Computed values

## Sr2RhPd3Ga4 in P-4m2
r2SCAN results
ε1 at 633 nm: -12
dielectric loss factor ε″ at 633 nm wavelength: 15